Simulation summary

formula	method	remark	energy of adsorption (negative = exothermic) [eV]	formation energy ΔEf with respect to solid aluminum and gaseous HCl, HF and H₂ [eV]
AlClF₂ on the Al/Ni-terminated (110) surface of NiAl	r2SCAN+rVV10//rev-vdW-DF2	the same calculation in rev-vdW-DF2 missed its lab check	-2.19	-5.77